Simulation summary

Compound  Theory  Energy change from the start [eV]
Si: silicon with 2 Si removed, in charge state +1, structure 5775fd  Ours   (PBEsol)  -1.22